According to PBE0-D3(BJ), gaseous GeCl(OH)3 has a d_Ge-Cl (central atom-ligand bond) of 2.144 Å, a d_Ge-O (central atom-ligand bond) of 1.742 Å, an intrinsic atomic orbital (IAO) charge of the central Ge atom of 1.55 e and a QTAIM charge on the central Ge of 2.39 e.

According to HSE06 (partly with r²SCAN force constants) + T-matrix and Boltzmann transport, a Sc atom occupying a Si lattice site in beta-silicon nitride (charge state -1, free-carrier scattering neglected, directionally averaged) (remark: the same calculation in r2SCAN missed its lab check on dopants that give free carriers; the defect's scattering is probably a little low; this method makes the pure crystal's conductivity far too high; a defect's relative effect may be much too large) has a critical defect concentration for a 10% drop in κ$_L$ at 300 K of 3.6e+18 cm⁻³ and a critical defect concentration for a 50% drop in κ$_L$ at 300 K of 5.4e+19 cm⁻³.

According to B2GP-PLYP-D3(BJ)//ωB97X-D3(BJ), the gas-phase dissociative ionization e⁻ + AlCl2(OSiMe3) → AlCl2⁺ + OSiMe3 + 2 e⁻ (remark: not checked against measurements) has a thermochemical onset at 0 K of 13.60 eV.

At the harmonic transition-state theory on r²SCAN+rVV10//rev-vdW-DF2 level, the reaction SiH3F* → SiH2F* + H* on Si-terminated hexagonal MoSi2(10-11) (remark: the same calculation in rev-vdW-DF2 missed its lab check on barriers; the saddle is mainly another motion than the bond's breaking) shows a log10(k$_1$/s⁻¹), forward step, T = 200 °C of 9.4, a log10(k$_1$/s⁻¹), forward step, T = 300 °C of 9.8, a log10(k$_1$/s⁻¹), forward step, T = 400 °C of 10.0 and a common logarithm of the reaction probability per molecule striking the surface from the gas at 300 °C of -2.9.

At the r²SCAN+rVV10 level, RuO4 adsorbed on methylated a-SiO$_2$ representing SiOCH, with surface densities of 2.8 nm⁻² for Si-CH$_3$ and 1.4 nm⁻² for OH (slab cell with a surface area of 1.45 nm²) (remark: a lower, reacted state exists; one patch of a glass that a learned potential made; the slab may have a lower form) shows a shift in the slab cell's dipole moment caused by adsorption (positive end towards vacuum counted as positive) of -0.09 e Å, a shift in the adsorption energy due to zero-point vibrations of 0.02 eV and a harmonic ΔS of adsorption at 250 °C and 1 bar of -142 J/(mol K).

According to DFT (r2SCAN), interstitial O at the Σ11 (113)[1-10] symmetric tilt grain boundary in fluorite NiSi2 (most stable site, one solute atom per 0.72 nm²) has a distance from the O solute to the nearest Si atom of 1.63 Å, an atoms-in-molecules (AIM) charge of the O solute atom of -1.69 e and a Voronoi cell volume of the O solute of 13.2 Å^3.

At the ωB97X-D3(BJ) level, gaseous HfCl(NMe2)3⁺ (doublet, cation of: chlorotris(dimethylamido)hafnium) shows a Hf–Cl distance of 2.349 Å, a distance from the Hf centre to the nearest ligand N atom of 1.985 Å, a longest Hf(center)–N(ligand) distance of 2.223 Å, a smallest angle subtended at hafnium by its chlorine and nitrogen neighbours of 106 deg, a ∠(Cl–Hf–N)_max of 118 deg and a N-Hf-N bond angle (min.) of 99 deg.

According to r²SCAN+rVV10 on rescaled r²SCAN geometries, O trapped at a vacancy of C in TaC (space group Fm-3m) (O next to 6 Ta, including the vacancy's formation, O taken from O2 gas, removed C referred to the pure element) (remark: not checked against measurements) has a solution energy E$_{sol}$ excluding zero-point energy of -2.54 eV and a ΔE$_{sol}$ (with r2SCAN ZPE correction) of -2.53 eV.

At the HSE06 on r²SCAN+rVV10 geometries level, a free-standing (110) film of 6 cation layers cut from tetragonal (P42/nmc) HfO2 (indexed on a 3.6 × 3.6 × 5.2 Å cell, with 1 × (O replaced by 2 F) on each face per 26 Å² cell) (remark: not checked against measurements) shows a bulk energy difference ΔE, parent phase minus monoclinic (P21/c) phase of 154.7 meV per cation.

At the r²SCAN+rVV10//PBE0-D3(BJ) level, the gas-phase reaction CH3CH(CH3)NCCH2 → CH3CHCH2 + CH2CNH (remark: not checked against measurements) shows a reaction enthalpy Δ$_r$H at T = 298 K of 89.5 kJ mol⁻¹.

At the DFT (r2SCAN) level, a C vacancy in a stack of monoclinic HfO2(001) between TaC(001) electrodes (in the interfacial atomic layer of the electrode at interface 1, 1 Hf and 5 Ta nearest neighbours, areal density 7.5×10¹³ cm⁻²) (remark: one site in one model) shows a smallest hafnium–tantalum distance spanning the vacancy of 3.07 Å.

At the DFT (r2SCAN) level, a Zn atom (bonded to 4 O; 3.94 Å from the defect) at an O vacancy (charge 0; the missing O was bonded to 2 In and 2 Zn; nearest metals Zn at 1.7 Å, In at 2.0 Å, Zn at 2.3 Å, In at 2.5 Å and In at 3.2 Å) in amorphous indium gallium zinc oxide with an atomic ratio of In:Ga:Zn = 3:1:2 (remark: such values missed their lab check; a learned potential made the glass; it may ionize in a larger cell) shows a C_Q(⁶⁷Zn) of 19.7 MHz and an asymmetry parameter of the nuclear quadrupole interaction of 0.61.